According to r2SCAN, BaSr2Pb2Nb4O15 in P3m1 (remark: doubtful) has an average electron effective mass of 0.90 m₀.
According to HSEsol, Sc2Se2Te in Immm has an average electron effective mass of 0.51 m₀.
At the MVS level, an ultrathin sheet of LiO2Cl in P4_2/ncm (number of layers: 2) shows an average electron effective mass of 0.90 m₀.
At the mBEEF level, Na2HfI6 in R-3 (remark: doubtful) shows an average electron effective mass of 1.83 m₀.
According to GAM, ordered Ga0.5Al0.5P0.25Sb0.75 in Pmm2 (remark: doubtful: the gap is so narrow that the bands may be inverted) has an average electron effective mass of 0.04 m₀.
According to HISS, BiCaBaBr in R-3m (remark: doubtful) has an average electron effective mass of 0.57 m₀.
According to MVS, ordered KIn0.5Ga0.5Te2 in I-4 has an average electron effective mass of 0.44 m₀.
According to PBEsol, matlockite-type barium hydride chloride has an average electron effective mass of 0.53 m₀.
According to PBEsol, ordered RbNa0.5Li0.5CuAs in Pm has an average electron effective mass of 0.24 m₀.
At the r2SCAN level, Ga2ZnCu2Se4S in Cm shows an average electron effective mass of 0.10 m₀.
At the rVV10 level, KC2N5H4O6 in P1 (remark: doubtful) shows an average electron effective mass of 3.70 m₀.
At the rev-vdW-DF2 level, ordered Al0.75Ga0.25Te0.25Se0.75 in Cm (remark: doubtful) shows an average electron effective mass of 0.39 m₀.
According to HSE06, ordered Ba0.5Sr0.25Ca0.25Se0.75S0.25 in Pm (remark: doubtful) has an average electron effective mass of 0.42 m₀.
At the rev-vdW-DF2 level, PtSeO3 in P2_1/m shows an average electron effective mass of 1.44 m₀.
According to LDA, Hg4SeS3 in Pm has an average electron effective mass of 0.42 m₀.
According to r2SCAN, In2AsPS4Se4 in C2 has an average electron effective mass of 0.96 m₀.
According to rev-vdW-DF2, S in C2221 has an average electron effective mass of 0.66 m₀.
According to mTASK, Ga2MgSe2Te2 in C2 has an average electron effective mass of 0.45 m₀.
At the PBEsol level, ordered In0.25Al0.75P0.75Sb0.25 in Pm shows an average electron effective mass of 0.31 m₀.
At the rev-vdW-DF2 level, ordered Si0.75Ge0.25SSe in P1 shows an average electron effective mass of 0.84 m₀.
According to HSE06, ordered Sn0.75Si0.25O2 in P-4m2 has an average electron effective mass of 0.40 m₀.
According to PBEsol, MgCa5S6 in C2/m (remark: doubtful) has an average electron effective mass of 0.41 m₀.
According to HSE06, ordered NaSe0.5S0.5 in P6_3mc has an average electron effective mass of 0.43 m₀.
At the r2SCAN level, VAu3Se4 in P-43m shows an average electron effective mass of 1.68 m₀.